Calculated properties

Calculations on the gas-phase reaction TeMe(iPr) → TeMe + iPr with a collision-limit estimate on PBE0-D3(BJ) (remark: not checked against measurements; spin-orbit coupling is treated only roughly) yield an upper bound on log10(k∞/s⁻¹) at 200 °C of -2.7, an upper bound on log10(k∞/s⁻¹) at 300 °C of 1.1 and an upper bound on log10(k∞/s⁻¹) at 400 °C of 3.7.
Calculations on the gas-phase reaction TaCl4(OtBu) → TaCl3(OtBu) + Cl with a collision-limit estimate on ωB97M(2)//PBE0-D3(BJ) (remark: not checked against measurements) yield an upper bound on log10(k∞/s⁻¹) at 200 °C of -24.4, an upper bound on log10(k∞/s⁻¹) at 300 °C of -17.1 and an upper bound on log10(k∞/s⁻¹) at 400 °C of -11.9.
Calculations on the gas-phase reaction SiEt(OMe)3 → Si(OMe)3 + Et with a collision-limit estimate on ωB97M-V//PBE0-D3(BJ) (remark: not checked against measurements) yield an upper bound on log10(k∞/s⁻¹) at 200 °C of -23.8, an upper bound on log10(k∞/s⁻¹) at 300 °C of -16.2 and an upper bound on log10(k∞/s⁻¹) at 400 °C of -10.8.
Calculations on the gas-phase reaction BiH2(iPr) → BiH2 + iPr with a collision-limit estimate on CCSD(T)//PBE0-D3(BJ) (remark: not checked against measurements) yield an upper bound on log10(k∞/s⁻¹) at 200 °C of -1.6, an upper bound on log10(k∞/s⁻¹) at 300 °C of 1.9 and an upper bound on log10(k∞/s⁻¹) at 400 °C of 4.4.
With a collision-limit estimate on ωB97M-V//PBE0-D3(BJ), we obtain for the gas-phase reaction Ga(tfac) → Ga + tfac (tfac: trifluoroacetylacetonato) (remark: not checked against measurements) an upper bound on log10(k∞/s⁻¹) at 200 °C of -29.7, an upper bound on log10(k∞/s⁻¹) at 300 °C of -21.5 and an upper bound on log10(k∞/s⁻¹) at 400 °C of -15.8.
With a collision-limit estimate on ωB97M-V//PBE0-D3(BJ), we obtain for the gas-phase reaction MoO2Cl2(SMe2) → MoO2Cl2 + Me2S (remark: not checked against measurements) an upper bound on log10(k∞/s⁻¹) at 200 °C of 12.5.
Calculations on the gas-phase reaction MoO2(NMe2)2 → MoO2(NMe2) + NMe2 with a collision-limit estimate on r2SCAN-D4//PBE0-D3(BJ) (remark: not checked against measurements) yield an upper bound on log10(k∞/s⁻¹) at 200 °C of -14.9, an upper bound on log10(k∞/s⁻¹) at 300 °C of -8.8 and an upper bound on log10(k∞/s⁻¹) at 400 °C of -4.5.
With a collision-limit estimate on r2SCAN-D4//PBE0-D3(BJ), we obtain for the gas-phase reaction PbH4 → PbH3 + H (remark: not checked against measurements) an upper bound on log10(k∞/s⁻¹) at 200 °C of -12.4, an upper bound on log10(k∞/s⁻¹) at 300 °C of -7.2 and an upper bound on log10(k∞/s⁻¹) at 400 °C of -3.6.